First-principles data

MnNi2Al(1 1 0) surface [Fm-3m], 4.0 Å thin film by LDA => work function 4.58 eV
Y2Te2S, neutral S-on-Te antisite (STe) in a sheet, simulation box of 35 atoms by HSE06@PBE => calculated widest gap near the Fermi level 1.648 eV, calculated gap between filled and empty levels 1.648 eV
TiTaSi4 [F222] by LDA => volume 13.9 Å³ per atom
zirconium(IV) carbide [I4/mmm] by r2SCAN => density of states within about 0.4 eV of the Fermi level 0.140 states/eV per atom
vacancy-ordered double perovskite cesium hexabromoplatinate(IV), (1 1 0) face, 11.3 Å thin film by PBEsol => electron affinity 4.97 eV
CuBiTeSe [Pmc21], (010) surface, 8.7 Å film by PBE+D3 (remark: doubtful: it includes the strain energy of another functional's geometry) => surface energy 0.34 J/m²
Ta2WCN2 [Pm] by PBEsol => lattice constant a 2.925 Å, lattice constant b 2.856 Å, lattice constant c 7.722 Å, density 15.36 g/cm³, mean distance to the nearest neighbour 2.207 Å, mean distance from W to its 6 nearest neighbours 2.203 Å
Fe2CoNi(1 1 0) surface [P4/mmm], 8.1 Å thin film by PBEsol => magnetic moment 1.99 μB per atom
FeNiB2 [Amm2], Cu substituting for Ni, 1 in 6 by PBEsol (remark: doubtful: it includes the strain energy of another functional's geometry) => substitution energy 1.30 eV
CsTlSnCl6 [F-43m] by r2SCAN => density 4.125 g/cm³, mean distance to the nearest neighbour 2.712 Å, mean distance from Tl to its 12 nearest neighbours 3.625 Å, mean distance from Cs to its 12 nearest neighbours 3.625 Å
SrHfCu2Sb4 [P4mm], neutral Sr vacancy (VSr), 32-atom simulation cell, with respect to the elemental phases by MACE-MPA-0 (machine-learned potential) => formation energy 2.69 eV
CoPt2Ni(1 1 0) surface [Pmmm], 8.7 Å thin film by PBEsol => density of states within about 0.2 eV of the Fermi level 1.272 states/eV per atom, spin polarisation near the Fermi level -61.29 %, largest spin moment on one atom 2.004 μB
BiSc2SbTe6, sheet by PBE => calculated band gap 0.89 eV
MnFeO2(0 0 1) surface [I41/amd], 4.5 Å thin film by PBE => surface energy 0.38 J/m²
Ca3Hg3AsP2 [P-62m] by PET-MAD-S 1.6 (machine-learned potential) => volume 23.0 Å³ per atom
ilmenite-type lithium metatantalate, neutral Ta vacancy (VTa), 40-atom simulation cell, with respect to the elemental phases by PBEsol (remark: doubtful: the run may have ended in a false, metastable or unconverged electronic or spin state) => formation energy 17.60 eV